Calculated properties

According to RPBE, a (010)-oriented surface of BCrGa in Cmcm, No. 63 (slab: large) has a RPBE E_ad(CO) of -0.33 eV. At the RPBE level, a (0001)-oriented surface of Nb2S6Ti in P63/mcm, No. 193 shows a RPBE E_ad(CO) of -0.01 eV, a RPBE E_ad(COOH) of 0.15 eV and a CO adsorption energy minus COOH adsorption energy using the RPBE functional of -0.16 eV. At the RPBE level, a (011)-oriented surface of Ga6MoTi in Cmmm, No. 65 shows a RPBE E_ad(CO) of -1.92 eV. At the RPBE level, Al2MoSi2Ti in F222, No. 22 (remark: −1.51 eV on another face) shows a RPBE E_ad(CO) of -1.99 eV. At the RPBE level, a (110)-oriented surface of PtSi2 in Pnnm, No. 58 (slab: large) shows a RPBE E_ad(CO) of -0.39 eV. At the RPBE level, a (100)-oriented surface of As3TeZr3 in I-43m, No. 217 shows a RPBE E_ad(CO) of -0.59 eV. At the RPBE level, a (211)-oriented surface of LaPd6S8Th in Pm-3, No. 200 shows a RPBE E_ad(CO) of -0.83 eV. At the RPBE level, a (001)-oriented surface of As2CsOTi2 in Pmmn, No. 59 (remark: relaxed again to a volume 10% larger than its try's) shows a RPBE E_ad(CO) of -0.50 eV.